Simulation summary

We ran transition-state theory on HSE06-D3(BJ)//r²SCAN+rVV10 on the reaction O-H* + HfCp(OMe)3 → O-Hf(OMe)3* + CpH (HfCp(OMe)3 = (cyclopentadienyl)trimethoxohafnium) at a full inhibitor layer of (dimethylamino)trimethylsilane (bound by SiMe3(NMe2) + H* → SiC3H9* + C2H7N; 2.5 per nm²), less one molecule per cell, on amorphous HfO$_{2}$ with 6.7 OH/nm² (10 Pa gas pressure, 1.19 nm² cell) (remark: not checked against measurements; one patch of a glass that a learned potential made; with estimated vibrations) and found that its log10 of the net rate per site in s⁻¹, ignoring competing reactions (150 °C) is 0.3, its log10 of the net rate per site in s⁻¹, ignoring competing reactions (250 °C) is -0.7 and its log10 of the net rate per site in s⁻¹, ignoring competing reactions (350 °C) is -1.7.

When WF6 adsorbed on a full inhibitor layer of acetic acid (bound by AcOH → C2H3O2* + ½ H2; 7.4 per nm²) on W(110) (clean surface) (supercell area of 1.48 nm²) is calculated with transition-state theory on optB88-vdW//r²SCAN+rVV10 (remark: not checked against measurements; the adsorbed precursor is ionized, so this holds only at about one per cell; with estimated vibrations), the Arrhenius activation energy of molecular desorption (400 °C) is 0.89 eV, the log10 of the rate constant of molecular desorption in s⁻¹ (250 °C) is 6.9, the log10 of the rate constant of molecular desorption in s⁻¹ (400 °C) is 8.8 and the log10 of the rate constant of molecular desorption in s⁻¹ (550 °C) is 10.0.

When the reaction [C4H9S]* + Ru(acac)2(CO)2 → [C4H9S]Ru(acac)2(CO)* + CO (Ru(acac)2(CO)2 = bis(acetylacetonato)dicarbonylruthenium) at a full inhibitor layer of butanethiol (bound by BuSH → C4H9S* + ½ H2; 5.7 per nm²) on Ru(0001) (clean surface) (10 Pa gas pressure, 1.57 nm² cell) is calculated with transition-state theory on rev-vdW-DF2//r²SCAN+rVV10 (remark: not checked against measurements; from a constrained structure, not a true saddle; the final products' energy is unknown; with estimated vibrations), the log10 of the net rate per site in s⁻¹, ignoring competing reactions (150 °C) is -95.5, the log10 of the net rate per site in s⁻¹, ignoring competing reactions (250 °C) is -77.9 and the log10 of the net rate per site in s⁻¹, ignoring competing reactions (350 °C) is -65.9.

When the reaction Ru(tmm)(CO)3 → Ru(tmm)(CO)2* + CO* (Ru(tmm)(CO)3 = tricarbonyl(trimethylenemethane)ruthenium) at a full inhibitor layer of diethyl sulfide (bound by Et2S → C2H5S* + C2H5*; 2.2 per nm²), less one molecule per cell, on clean TiN(100) (10 Pa gas pressure, 1.78 nm² cell) is calculated with transition-state theory on r²SCAN+rVV10 (remark: not checked against measurements; from a constrained structure, not a true saddle; with estimated vibrations), the Arrhenius activation energy of the reaction from the adsorbed state (250 °C) is 0.48 eV, the log10 of the prefactor of the reaction from the adsorbed state in s⁻¹ (250 °C) is 13.1, the log10 of the rate constant of the reaction from the adsorbed state in s⁻¹ (250 °C) is 8.5, the log10 of the reverse rate constant in s⁻¹ (250 °C) is 8.4 and the log10 of the forward rate per site in s⁻¹, ignoring the reverse reaction (250 °C) is 3.9.

When the reaction Ru(tmm)(CO)3 → C7H5O3Ru* + H* (by C-H scission; Ru(tmm)(CO)3 = tricarbonyl(trimethylenemethane)ruthenium) on bare Cu(111) (0.88 nm² cell) is calculated with r²SCAN+rVV10 (remark: not checked against measurements), the reaction energy (from the separated reactants to the adsorbed products) is -0.54 eV.

When bis(cyclopentadienyl)ruthenium adsorbed on α-cristobalite SiO$_{2}$(101) with a surface Si-H density of 4.9 nm⁻² (supercell area of 1.63 nm²) is calculated with transition-state theory on rev-vdW-DF2//r²SCAN+rVV10 (remark: not checked against measurements), the log10 of the rate constant of molecular desorption in s⁻¹ (150 °C) is 12.6.

When the reaction Hf(NEtMe)4 → Hf(NEtMe)3* + NEtMe* (Hf(NEtMe)4 = tetrakis(ethylmethylamido)hafnium) on bare cubic-phase TaN(100) with a distortion (10 Pa gas pressure, 1.54 nm² cell) is calculated with transition-state theory on optB88-vdW//r²SCAN+rVV10 (remark: r2SCAN+rVV10 missed its lab check on sticking probabilities; a structure isn't fully relaxed; an approximate top, which may be no true saddle; its electronic state is in doubt; the ideal slab's distortion is peculiar to this cell), the log10 of the net rate per site in s⁻¹, ignoring competing reactions (150 °C) is 4.1, the log10 of the net rate per site in s⁻¹, ignoring competing reactions (250 °C) is 3.9, the log10 of the net rate per site in s⁻¹, ignoring competing reactions (350 °C) is 3.7 and the log10 of the net rate per site in s⁻¹, ignoring competing reactions (450 °C) is 3.4.